Computed values

Pd5HfSi [P4/mmm, tetragonal] by r²SCAN → formation energy -0.82 eV atom⁻¹
InMgTm [P-62m, hexagonal] by r²SCAN → EFG Vzz (Mg) 0.24 ×10²¹ V/m², Mg quadrupolar asymmetry parameter ηQ 0.10, magnitude of e²qQ/h at the Mg site 1.17 MHz, position of the highest-frequency peak in the magnesium NQR spectrum 0.350 MHz
RbTb2Ag3Te5 [Cmcm] by r2SCAN+rVV10 → EFG Vzz (Rb) 1.08 ×10²¹ V/m², Rb quadrupolar asymmetry parameter ηQ 0.67, magnitude of e²qQ/h at the Rb site 3.49 MHz, position of the highest-frequency peak in the rubidium NQR spectrum 1.87 MHz
InAuLa2Se5 [Cmc21, orthorhombic] by r2SCAN+rVV10 → energy above the convex hull 73 meV atom⁻¹, cohesive energy 4.62 eV atom⁻¹, ρ 6.98 g cm⁻³, SOC-corrected formation energy -1.454 eV atom⁻¹
CuGd3O6 [P-1, triclinic] by r²SCAN → pressure derivative of the band gap 10.4 meV/GPa, theoretical volumetric deformation potential of the energy gap -1.35 eV, theoretical derivative of the smallest direct gap with respect to ln V -1.64 eV, d ln M/d ln V 0.02, bulk modulus B 130 GPa
IrRuY4 [P21/c, monoclinic] by r²SCAN → imaginary part of the interband dielectric function at 0.5 eV 37, imaginary part of the interband dielectric function at 0.75 eV 38, imaginary part of the interband dielectric function at 1 eV 35, imaginary part of the interband dielectric function at 1.25 eV 30, imaginary part of the interband dielectric function at 1.5 eV 23, imaginary part of the interband dielectric function at 2 eV 19
C12H7CuN6O2 [P21, monoclinic] by HSE → theoretical direct gap Eg^dir 2.47 eV, theoretical Eg (with SOC) 2.32 eV
CuAu9In2 [P4/mmm] by r²SCAN → formation energy -0.08 eV atom⁻¹